First-principles data

cubic ordered In$_{0.75}$Al$_{0.25}$As in #215, platinum atom occupying an indium lattice site, ordered phase of the alloy; r2SCAN+rVV10 with HSE06 band edges (remark: spin-orbit coupling matters here, and is left out; less sure for a partly filled d or f shell; a charge may not be stable); (+2/+1) charge transition level above the VBM: 0.01 eV; (+2/+1) charge transition level below the CBM: 1.02 eV
α-quartz GeO2 in P3121, F on O's site next to F on O's site, in its lowest form at each charge; hybrid DFT (HSE06) (remark: the pair may not be bound; its two charges lie on unlike sites or axes; not checked against measurements); (0/-2) charge transition level above the VBM: 5.40 eV
4H-SiC in #186, iron atom occupying a silicon lattice site, Si_h site, net magnetic moment 4 μB when the charge is 0 and 5 μB when it is -1; hybrid DFT (HSE06); acceptor ionization energy (0/-1): 0.89 eV; (0/-1) charge transition level below the CBM: 2.26 eV
cubic ordered Mg$_{0.25}$Zn$_{0.75}$Se in #215, rhenium atom occupying a magnesium lattice site, ordered phase of the alloy; r2SCAN with HSE06 band edges (remark: spin-orbit coupling matters here, and is left out; less sure for a partly filled d or f shell; a charge may not be stable; an unsure finite-size correction; the host's gap may be too narrow); (+3/+2) charge transition level above the VBM: 0.29 eV; (+3/+2) charge transition level below the CBM: 2.34 eV
ordered Hf$_{0.5}$Zr$_{0.5}$O$_2$ in #65, erbium atom occupying a zirconium lattice site; DD-RSH-CAM (remark: a lower state may be missing; the carriers may be the host's own; a charge may not be stable; this method missed its lab check; 4f levels left out); (+1/0) charge transition level above the VBM: 1.02 eV
A-type La$_2$O$_3$, beryllium atom occupying a lanthanum lattice site; G0W0@r2SCAN + r2SCAN relaxation energies (remark: r2SCAN misplaces the host's 4f levels; the host's gap may be too narrow; the carriers probably lie mostly on the host's atoms; not converged with the cell's size; not checked against measurements); (+1/-1) charge transition level above the VBM: 1.32 eV
corundum (Al$_2$O$_3$), aluminum interstitial, overall spin moment 0 μB when the defect charge is +1, 1 μB when it is 0, metastable arrangement when it is +1; HISS (remark: this method missed its lab check); (+1/0) charge transition level above the VBM: 7.77 eV; donor ionization energy (+1/0): 1.67 eV
InP, pair made of a beryllium atom occupying an indium lattice site and a phosphorus-on-indium antisite, energetically preferred configuration in each charge state; hybrid DFT (HSE06); (+1/0) charge transition level above the VBM: 1.14 eV; pressure coefficient of ε(+1/0) − E$_V$: 16 meV/GPa; pressure dependence of the (+1/0) level depth below E$_C$, d(E$_C$ − E$_T$)/dP: 73 meV/GPa
zinc-blende AlP, gold atom occupying an aluminum lattice site; G0W0@r2SCAN + r2SCAN relaxation energies (remark: spin-orbit coupling matters here, and is left out; less sure for a partly filled d or f shell; not converged with the cell's size; not checked against measurements); (-1/-2) charge transition level above the VBM: 1.81 eV
rhombohedral LaAlO3 in R-3c, interstitial Si; G0W0@r2SCAN + r2SCAN relaxation energies (remark: r2SCAN misplaces the host's 4f levels; a lower state may be missing; the host's gap may be too narrow; not converged with the cell's size; not checked against measurements); (+2/+1) charge transition level above the VBM: 4.55 eV; (+1/0) charge transition level above the VBM: 4.66 eV
orthorhombic Si$_2$CN$_4$ in #41, ruthenium interstitial defect; G0W0@r2SCAN + r2SCAN relaxation energies (remark: a lower state may be missing; less sure for a partly filled d or f shell; an unsure finite-size correction; the carriers may be the host's own; a charge may not be stable; the host's gap may be too narrow; not converged with the cell's size; not checked against measurements); (-2/-3) charge transition level above the VBM: 5.69 eV; (-3/-4) charge transition level above the VBM: 6.11 eV
GaN, pair made of a sulfur atom occupying a nitrogen lattice site and a nitrogen vacancy, energetically preferred configuration in each charge state; DFT (r2SCAN) (remark: its two charges lie on unlike sites or axes; not checked against measurements); (+1/0) charge transition level above the VBM: 2.00 eV; pressure coefficient of ε(+1/0) − E$_V$: -1 meV/GPa; pressure dependence of the (+1/0) level depth below E$_C$, d(E$_C$ − E$_T$)/dP: 37 meV/GPa
beta-Si$_3$N$_4$, boron interstitial defect; DD-RSH-CAM (remark: a lower state may be missing; an unsure finite-size correction; the carriers may be the host's own; a charge may not be stable; this method missed its lab check); (-4/-5) charge transition level above the VBM: 6.43 eV; (-4/-5) charge transition level below the CBM: 0.44 eV
Si, pair made of tellurium at a substitutional site and an oxygen interstitial defect, total magnetization (μB): 1 for q = +1, 0 for q = 0; hybrid DFT (HSE06) (remark: depends on the cell's size); (+1/0) charge transition level above the VBM: 1.04 eV; donor ionization energy (+1/0): 0.10 eV
luzonite-type Ga$_{0.75}$Al$_{0.25}$As, hydrogen interstitial defect, ordered phase of the alloy; r2SCAN with HSE06 band edges (remark: a lower state may be missing); (+1/-1) charge transition level above the VBM: 0.87 eV; (+1/-1) charge transition level below the CBM: 0.80 eV
CuAu-I ordered In$_{0.5}$Ga$_{0.5}$As, pair made of a carbon atom occupying an arsenic lattice site and a carbon atom occupying an arsenic lattice site, ordered alloy, lowest-energy configuration for each charge state; hybrid DFT (HSE06) (remark: the pair may not be bound; not checked against measurements); (+2/-2) charge transition level above the VBM: 0.48 eV; pressure coefficient of ε(+2/-2) − E$_V$: -83 meV/GPa; pressure dependence of the (+2/-2) level depth below E$_C$, d(E$_C$ − E$_T$)/dP: 187 meV/GPa